Compound & Symmetry & System & Method & Remark & Result & experimental value \\
\hline
TiTa$_{7}$ & P4/mmm & - & PBEsol & - & N(E) within ~0.2 eV of E$_{F}$ 1.525 states/eV per atom & - \\
TiTaNb2Mo4 & R-3m & - & r2SCAN & - & N(E) within ~0.2 eV of E$_{F}$ 0.936 states/eV per atom & - \\
BaAg$_{3}$Ga & I4mm & - & HSE06 & - & N(E) within ~0.2 eV of E$_{F}$ 0.374 states/eV per atom & - \\
YZrCu2Ga2 & P-6m2 & - & r2SCAN & - & N(E) within ~0.2 eV of E$_{F}$ 0.748 states/eV per atom & - \\
ScIn$_{2}$Al & P4/mmm & - & HSE12s & - & N(E) within ~0.2 eV of E$_{F}$ 0.449 states/eV per atom; G$_{H}$ 35.94 GPa; E$_{Hill}$ 92.34 GPa; elastic stiffness coefficient c$_{11}$ 130.6 GPa; elastic stiffness coefficient c$_{12}$ 41.62 GPa; elastic stiffness coefficient c$_{13}$ 44.88 GPa & - \\
HfZrV2Si2 & I4mm & on the lattice of HfZrNb2Si2 & SCAN & - & N(E) within ~0.2 eV of E$_{F}$ 0.562 states/eV per atom & - \\
BaMg$_{2}$Pt & R3m & - & HSE06 & - & N(E) within ~0.2 eV of E$_{F}$ 0.533 states/eV per atom; mean carrier speed at the Fermi energy 5.296 10⁵ m/s & - \\
HfTi$_{2}$AlB & P4/mmm & - & PBEsol & - & N(E) within ~0.2 eV of E$_{F}$ 0.581 states/eV per atom; G$_{H}$ 100.5 GPa; E$_{Hill}$ 241.8 GPa; elastic stiffness coefficient c$_{11}$ 312.4 GPa; elastic stiffness coefficient c$_{12}$ 50.73 GPa; elastic stiffness coefficient c$_{13}$ 39.14 GPa & - \\
B$_{3}$N$_{2}$As & P3m1 & - & HISS & - & N(E) within ~0.2 eV of E$_{F}$ 0.032 states/eV per atom & - \\
WTiRh$_{6}$ & P$\bar{6}$m2 & - & HSE12 & - & N(E) within ~0.2 eV of E$_{F}$ 0.458 states/eV per atom & - \\
L12 MnPt$_{3}$ & - & biaxially strained by +1% in the (111) plane & PBEsol+SOC & - & N(E) within ~0.2 eV of E$_{F}$ 0.868 states/eV per atom; highest spin moment of any atom 3.726 Bohr magnetons; highest atom-resolved orbital moment m$_{L}$ in absolute value 0.014 Bohr magnetons & unstrained MnPt3 (Cu3Au type, Pm-3m): ordered moment = 3.64 μB (for Mn, ordered state) \\
GeSbTe$_{3}$ & P2$_{1}$/m & - & LDA & doubtful & N(E) within ~0.2 eV of E$_{F}$ 0.576 states/eV per atom & - \\